First-principles data

When In$_{4}$S$_{3}$Se$_{3}$ [P2/m, no. 10] (+1.5% biaxial strain in the (001) plane) is calculated with PBE+D3(BJ), the elastic strain energy is 4.081 meV/atom and the mean in-plane stress σ$_{∥}$ (positive = tensile) is 1.764 GPa.

We ran PBE+D3(BJ) on 2H-WSe2 [P63/mmc] (-1.2% uniaxial strain along [0001]) and found that its elastic strain energy is 0.706 meV/atom and its uniaxial tensile stress (negative in compression) is -0.894 GPa.

When BaPbOS [R3m, no. 160] (+1% uniaxial strain along [0001]) is calculated with RPBE, the elastic strain energy is 0.447 meV/atom and the uniaxial tensile stress (negative in compression) is 0.543 GPa.

When cubic BaTiO$_{3}$ (+2.4% biaxial strain in the (111) plane) is calculated with rigid-ion Morse (force field), the elastic strain energy is 16.39 meV/atom and the mean in-plane stress σ$_{∥}$ (positive = tensile) is 8.159 GPa.

When Cu$_{2}$ScAlO$_{4}$ [C2/m, no. 12] (-0.5% uniaxial strain along [010]) is calculated with DFT-r2SCAN, the elastic strain energy is 0.237 meV/atom and the uniaxial tensile stress (negative in compression) is -1.089 GPa.

When TaNbC [P3m1, no. 156] (+3% biaxial strain in the (10-10) plane) is calculated with PET-OMat-S (machine-learned potential), the elastic strain energy is 31.03 meV/atom and the mean in-plane stress σ$_{∥}$ (positive = tensile) is 11.55 GPa.

When TaNbCo6 [P4/mmm] (+2.4% uniaxial strain along [001], other dimensions held) is calculated with MACE-MPA-0 (machine-learned potential), the elastic strain energy is 7.441 meV/atom and the uniaxial tensile stress (negative in compression) is 7.983 GPa.

When ideal β-cristobalite GeO$_{2}$ [Fd-3m, no. 227] (+1% biaxial strain in the (110) plane) is calculated with DFT-PBEsol (remark: doubtful), the elastic strain energy is 2.161 meV/atom.

We ran r2SCAN+D3(BJ) on HfZr$_{2}$TiSe$_{8}$ [P2/m, no. 10] (-0.5% biaxial strain in the (100) plane) and found that its elastic strain energy is 0.633 meV/atom and its mean in-plane stress σ$_{∥}$ (positive = tensile) is -0.731 GPa.

We ran PET-MAD-S 1.6 (machine-learned potential) on Cu$_{2}$InGaSe$_{4}$ [I-4, no. 82] (-1% biaxial strain in the (001) plane) and found that its elastic strain energy is 0.908 meV/atom and its mean in-plane stress σ$_{∥}$ (positive = tensile) is -0.631 GPa.

We ran PET-OMat-S (machine-learned potential) on YbC$_{6}$ [P6$_{3}$/mmc, no. 194] (-2.25% biaxial strain in the (0001) plane, other dimensions held) and found that its elastic strain energy is 28.41 meV/atom and its mean in-plane stress σ$_{∥}$ (positive = tensile) is -21.66 GPa.

When TiSi$_{2}$O$_{6}$ [C2, no. 5] (+0.75% biaxial strain in the (001) plane) is calculated with r2SCAN+D3(BJ), the elastic strain energy is 0.318 meV/atom and the mean in-plane stress σ$_{∥}$ (positive = tensile) is 0.489 GPa.

When 4H-Au [P6$_{3}$/mmc, no. 194] (+0.75% uniaxial strain along [0001]) is calculated with EAM (force field), the elastic strain energy is 0.367 meV/atom and the uniaxial tensile stress (negative in compression) is 0.885 GPa.

We ran MACE-MPA-0 (machine-learned potential) on TiTaSi$_{4}$ [F222, no. 22] (-1.6% uniaxial strain along [100]) and found that its elastic strain energy is 3.554 meV/atom and its uniaxial tensile stress (negative in compression) is -4.971 GPa.

When HfGeSi$_{4}$N$_{8}$ [I-4, no. 82] (-4.5% biaxial strain in the (001) plane) is calculated with GFN1-xTB (tight binding), the elastic strain energy is 29.47 meV/atom and the mean in-plane stress σ$_{∥}$ (positive = tensile) is -9.392 GPa.

We ran DFT (LDA) on Hg$_{2}$SSe [P3m1, no. 156] (-2% biaxial strain in the (0001) plane) and found that its elastic strain energy is 6.409 meV/atom and its mean in-plane stress σ$_{∥}$ (positive = tensile) is -1.805 GPa.

When SnGeSi$_{2}$O$_{8}$ [Cmm2, no. 35] (-0.8% biaxial strain in the (100) plane) is calculated with SevenNet-l3i5 (machine-learned potential), the elastic strain energy is 2.343 meV/atom and the mean in-plane stress σ$_{∥}$ (positive = tensile) is -5.011 GPa.

We ran DFT-PBEsol on Pb$_{2}$SeTe [Pmc2$_{1}$, no. 26] (-1.5% biaxial strain in the (100) plane) (remark: doubtful) and found that its elastic strain energy is 3.108 meV/atom.

When In$_{2}$PAs [P3m1, no. 156] (+3% biaxial strain in the (0001) plane, other dimensions held) is calculated with PET-OMat-S+D3(BJ) (machine-learned potential), the elastic strain energy is 20.03 meV/atom and the mean in-plane stress σ$_{∥}$ (positive = tensile) is 3.691 GPa.

We ran DFT-PBEsol on monoclinic HfO2 [P21/c] (+1.5% biaxial strain in the (001) plane, other dimensions held) and found that its elastic strain energy is 8.181 meV/atom and its mean in-plane stress σ$_{∥}$ (positive = tensile) is 7.910 GPa.

When ordered In0.5Ga0.5AlO3 [#146] (-1% [0001] uniaxial strain) is calculated with RPBE, the elastic strain energy is 0.868 meV/atom and the uniaxial tensile stress (negative in compression) is -2.710 GPa.

When Fe4N [Pm-3m] (+1% uniaxial strain along [001], other dimensions held) is calculated with SevenNet-0 (machine-learned potential), the elastic strain energy is 1.784 meV/atom and the uniaxial tensile stress (negative in compression) is 5.655 GPa.

We ran PET-OMat-S (machine-learned potential) on HfSnS3O [Cm] (+3.6% uniaxial strain along [010]) and found that its elastic strain energy is 9.227 meV/atom and its uniaxial tensile stress (negative in compression) is 3.861 GPa.

When In$_{4}$Ga$_{4}$SSe$_{7}$ [Pm, no. 6] (-2.4% uniaxial strain along [010]) is calculated with CHGNet 0.3.0+D3(BJ) (machine-learned potential), the elastic strain energy is 1.171 meV/atom and the uniaxial tensile stress (negative in compression) is -0.626 GPa.

When WMoS$_{4}$ [P-6m2, no. 187] (+3% biaxial strain in the (0001) plane) is calculated with DFT (LDA), the elastic strain energy is 27.03 meV/atom and the mean in-plane stress σ$_{∥}$ (positive = tensile) is 8.323 GPa.

When Co$_{6}$Pd [C2/m, no. 12] (-3% biaxial strain in the (100) plane) is calculated with PET-OMat-S (machine-learned potential), the elastic strain energy is 17.29 meV/atom and the mean in-plane stress σ$_{∥}$ (positive = tensile) is -8.515 GPa.

We ran r2SCAN+D3(BJ) on LiCuBr$_{2}$ [P-4m2, no. 115] (+1.5% biaxial strain in the (001) plane, other dimensions held) and found that its elastic strain energy is 1.294 meV/atom and its mean in-plane stress σ$_{∥}$ (positive = tensile) is 0.724 GPa.

When RuWO5 [Amm2] (-1.5% biaxial strain in the (100) plane) is calculated with PET-OMat-S (machine-learned potential), the elastic strain energy is 8.622 meV/atom and the mean in-plane stress σ$_{∥}$ (positive = tensile) is -7.295 GPa.

We ran DFT-PBEsol on Zn$_{2}$SeS [P3m1, no. 156] (-1% uniaxial strain along [11-20]) and found that its elastic strain energy is 0.558 meV/atom and its uniaxial tensile stress (negative in compression) is -0.865 GPa.

We ran LAK on In$_{2}$AlSb$_{3}$ [P3m1, no. 156] (+1% uniaxial strain along [11-20]) and found that its elastic strain energy is 0.722 meV/atom and its uniaxial tensile stress (negative in compression) is 0.688 GPa.

When W$_{3}$MoSe$_{4}$Te$_{4}$ [Pm, no. 6] (+2.4% shear strain between [001] and [010]) is calculated with rVV10, the elastic strain energy is 0.647 meV/atom and the shear component of the stress tensor is 0.340 GPa.

When HfNbTi$_{2}$O$_{8}$ [Cm, no. 8] (-1.6% biaxial strain in the (100) plane) is calculated with SevenNet-l3i5 (machine-learned potential), the elastic strain energy is 4.669 meV/atom and the mean in-plane stress σ$_{∥}$ (positive = tensile) is -3.473 GPa.